First-principles data

Crystal; Symmetry; Case; Theory; Remark; Result
Au2AgIn2Sn; P-4m2; (001) plane strained biaxially by -1.5%; rMS-RPBEl; -; "electronic density of states near the Fermi level (within about 0.2 eV) 0.344 states/eV per atom; mean biaxial stress (tension positive) -0.766 GPa"
MgCd2Sn; P4/mmm; lattice parameters set to MgAg2Sn values; r²SCAN; -; "electronic density of states near the Fermi level (within about 0.2 eV) 0.306 states/eV per atom; ⟨v_F⟩ 13.08 10⁵ m/s; polarization-averaged intraband plasma energy 9.098 eV; unscreened plasma energy in the basal plane 8.941 eV; c-axis unscreened plasma energy 9.404 eV; orientation-averaged ρλ product 8.848 10⁻¹⁶ Ω m²"
GeSiCSn; R3m; -; TM; -; ΔE_f 0.3 eV/atom
Zr2GaN; R-3m; on the lattice of Ti2GaN; GGA-PBEsol; without LO-TO splitting; highest-frequency Γ mode without LO–TO splitting 668 1/cm